Simulation summary

## Cu(110)/SrBiO₃(10-1) interface
r2SCAN+rVV10 results
remark: this method failed a lab check: work of separation
work of separation: 2.04 J/m^2

## I4/mmm Sr3Ti2O7(001) on I-42m Cu2CdSnS4(001)
r2SCAN+rVV10 results
work of separation: 0.792 J/m^2
shortest distance across the interface: 1.92 Å
interface dipole potential step ΔV: -1.97 eV

## CrN(100)/MgF₂(101) interface
r2SCAN+rVV10 results
work of separation: 1.02 J/m^2
shortest distance across the interface: 2.05 Å
interface dipole potential step ΔV: 0.0505 eV

## P63/mmc MoS2(0001) on P21/c XeF4(10-2)
r2SCAN+rVV10 results
work of separation: 0.156 J/m^2
shortest distance across the interface: 3.00 Å
interface dipole potential step ΔV: -0.151 eV

## Bi(0001)/Al₄CO₄(110) interface
r2SCAN+rVV10 results
remark: this method failed a lab check: work of separation
work of separation: 0.284 J/m^2

## trigonal Si₃N₄(10-10)/Bi₂Te₃(0001) interface
r2SCAN+rVV10 results
work of separation: 0.718 J/m^2
shortest distance across the interface: 2.06 Å
interface dipole potential step ΔV: -0.176 eV

## NiCl₂ in bilayer form
r2SCAN+rVV10 results
work of separation: 0.217 J/m^2
tangential interface stiffness (Kt): 11.5 GPa/nm
z_min(upper-layer nuclei) − z_max(lower-layer nuclei): 3.11 Å

## WS₂(0001)/GaSb(111)A interface
r2SCAN+rVV10 results
work of separation: 0.327 J/m^2
shortest distance across the interface: 3.30 Å
interface dipole potential step ΔV: 0.377 eV

## AlAs(110)/MgSe(100) interface, fit 2
r2SCAN+rVV10 results
work of separation: 0.325 J/m^2
shortest distance across the interface: 2.59 Å
interface dipole potential step ΔV: 1.22 eV

## P63mc AlN(10-10) on P42/mnm TiO2(110)
r2SCAN+rVV10 results
work of separation: 1.28 J/m^2
shortest distance across the interface: 1.76 Å
interface dipole potential step ΔV: -0.239 eV

## SrCO₃(001)/SnF₃(111) interface
r2SCAN+rVV10 results
work of separation: 0.818 J/m^2
shortest distance across the interface: 2.21 Å
interface dipole potential step ΔV: -1.50 eV

## WC(10-10)/trigonal La₂O₃(0001) interface
r2SCAN+rVV10 results
remark: this method failed a lab check: work of separation
work of separation: 1.38 J/m^2

## LuNbO₄(010)/TaON(100) interface
r2SCAN+rVV10 results
work of separation: 2.26 J/m^2
shortest distance across the interface: 2.09 Å
interface dipole potential step ΔV: -0.904 eV

## P42/mnm TiO2(110) on Cmc21 Ag2GeS3(010)
r2SCAN+rVV10 results
work of separation: 0.744 J/m^2
shortest distance across the interface: 1.84 Å
interface dipole potential step ΔV: -0.283 eV

## CuAlTe₂(110)/TlInTe₂(211) interface
r2SCAN+rVV10 results
work of separation: 0.317 J/m^2
shortest distance across the interface: 2.63 Å
interface dipole potential step ΔV: 0.0535 eV

## ZnWO₄(010)/InSe(0001) (P6₃/mmc) interface
r2SCAN+rVV10 results
work of separation: 0.300 J/m^2
shortest distance across the interface: 3.16 Å
interface dipole potential step ΔV: 0.0214 eV

## NaI(100)/CuPN₂(101) interface
r2SCAN+rVV10 results
work of separation: 0.890 J/m^2
shortest distance across the interface: 2.39 Å
interface dipole potential step ΔV: -0.0124 eV

## Cu(111)/Mg₃Sb₂(0001) interface
r2SCAN+rVV10 results
remark: this method failed a lab check: work of separation
work of separation: 1.54 J/m^2

## ZnAs(001)/MgSiAs₂(100) interface
r2SCAN+rVV10 results
work of separation: 0.986 J/m^2
shortest distance across the interface: 2.33 Å
interface dipole potential step ΔV: 0.219 eV

## fcc Co(111)/α-W(111) interface
r2SCAN+rVV10 results
work of separation: 5.20 J/m^2
shortest distance across the interface: 2.60 Å
contact potential difference Φ(Co) − Φ(W): 0.698 eV

## Rb₂PtC₂(10-10)/Bi₂SiO₅(100) interface
r2SCAN+rVV10 results
work of separation: 0.365 J/m^2
shortest distance across the interface: 2.93 Å
interface dipole potential step ΔV: -1.65 eV

## InGaAs₂(100) [zincblende (110)]/CuGaSe₂(101) interface
r2SCAN+rVV10 results
work of separation: 0.731 J/m^2
shortest distance across the interface: 2.29 Å
interface dipole potential step ΔV: -0.181 eV

## MgSe₂(110)/hexagonal MoTe₂(0001) interface
r2SCAN+rVV10 results
work of separation: 0.311 J/m^2
shortest distance across the interface: 2.89 Å
interface dipole potential step ΔV: 0.344 eV

## P63/mmc Zr(0001) on P21/m HfS3(001)
r2SCAN+rVV10 results
remark: this method failed a lab check: work of separation
work of separation: 2.95 J/m^2